Simulation summary

Within r²SCAN+rVV10, Hg2Cd3O4(OH)Cl (C2/m) is found to have a shear modulus of 15 GPa and a Young's modulus of 41 GPa. Sc2SnTe (P4/nmm) was studied in r2SCAN, where its shear modulus equals 25 GPa and its Young's modulus equals 66 GPa. Within r²SCAN+rVV10, LaAlN2 (P3121) is found to have a shear modulus of 87 GPa and a Young's modulus of 219 GPa. Al16Mo8ScLa3 (I4/mmm, tetragonal) was studied in r2SCAN, where its shear modulus equals 81 GPa and its Young's modulus equals 201 GPa. Within LDA, RuV3Si8 (P4/mmm, tetragonal) is found to have a shear modulus of 155 GPa and a Young's modulus of 371 GPa. Within r2SCAN, Zr3ScC3Br2 (P2_1/m, monoclinic) is found to have a shear modulus of 36 GPa and a Young's modulus of 89 GPa. PtBaO2 (Pnma, orthorhombic) was studied in r2SCAN, where its shear modulus equals 27 GPa and its Young's modulus equals 71 GPa. NbBa2Si2 (Ibam, orthorhombic) was studied in r²SCAN+rVV10, where its shear modulus equals 17 GPa and its Young's modulus equals 44 GPa. Within r²SCAN+rVV10, AlCa3NaAs2Se2 (P2/m, monoclinic) is found to have a shear modulus of 33 GPa and a Young's modulus of 81 GPa. TaHf2ScC4 (P4/mmm, tetragonal) was studied in r2SCAN, where its shear modulus equals 188 GPa and its Young's modulus equals 449 GPa. Li3BiMg2O6 (C2/m) was studied in r²SCAN+rVV10, where its shear modulus equals 67 GPa and its Young's modulus equals 167 GPa. WBe2BaN4 (P31c, trigonal) was studied in r2SCAN, where its shear modulus equals 57 GPa and its Young's modulus equals 149 GPa. Within r²SCAN+rVV10, VCu3Te4 (P-42m, tetragonal) is found to have a shear modulus of 16 GPa and a Young's modulus of 40 GPa. Within r2SCAN, VNiO3 (Cmcm, orthorhombic) is found to have a shear modulus of 35 GPa and a Young's modulus of 98 GPa. Within PBEsol, Rh2TiGa (C2/m) is found to have a shear modulus of 86 GPa and a Young's modulus of 227 GPa. Within r2SCAN, SnAl2MgN4 (Pmn2_1, orthorhombic) is found to have a shear modulus of 93 GPa and a Young's modulus of 236 GPa. Within r2SCAN, AgMg3Sr2As4 (P3m1, trigonal) is found to have a shear modulus of 32 GPa and a Young's modulus of 80 GPa. Y3KO4F2 (P-3m1, trigonal) was studied in r²SCAN+rVV10, where its shear modulus equals 31 GPa and its Young's modulus equals 84 GPa. Within r²SCAN+rVV10, ordered Ba0.5Sr0.5I2 (P2/m, monoclinic) is found to have a shear modulus of 5 GPa and a Young's modulus of 14 GPa. In4SbSe3 (I4/mmm) was studied in r²SCAN+rVV10, where its shear modulus equals 26 GPa and its Young's modulus equals 69 GPa. TiCd14Se16 (Pma2, orthorhombic) was studied in r²SCAN+rVV10, where its shear modulus equals 13 GPa and its Young's modulus equals 36 GPa. Within r²SCAN+rVV10, Ga4La3ClF (R3m, rhombohedral) is found to have a shear modulus of 37 GPa and a Young's modulus of 93 GPa. Pa3CsO2N4 (P-3m1, trigonal) was studied in r2SCAN, where its shear modulus equals 52 GPa and its Young's modulus equals 137 GPa. Within r2SCAN, LaMo6Se4S4 (P1) is found to have a shear modulus of 38 GPa and a Young's modulus of 98 GPa. SrTl2Se2 (R-3m, rhombohedral) was studied in r2SCAN, where its shear modulus equals 14 GPa and its Young's modulus equals 35 GPa. Within r²SCAN+U, WCo3Ac4O12 (P2_1/c, monoclinic) is found to have a shear modulus of 57 GPa and a Young's modulus of 149 GPa. Within r2SCAN, Zn3Ru (Pm-3m, cubic) is found to have a shear modulus of 68 GPa and a Young's modulus of 179 GPa. Within r2SCAN, Tl2CeO3 (C2/m) is found to have a shear modulus of 19 GPa and a Young's modulus of 53 GPa. Al13Ti4Zr3 (P4/mmm, tetragonal) was studied in r2SCAN, where its shear modulus equals 78 GPa and its Young's modulus equals 190 GPa. InScCaTeSe6 (C2, monoclinic) was studied in r2SCAN, where its shear modulus equals 22 GPa and its Young's modulus equals 54 GPa. Within r²SCAN+rVV10, NaLiSn2N2 (Pmc21) is found to have a shear modulus of 32 GPa and a Young's modulus of 81 GPa. Within r2SCAN, UFeAs (Pnma) is found to have a shear modulus of 57 GPa and a Young's modulus of 145 GPa.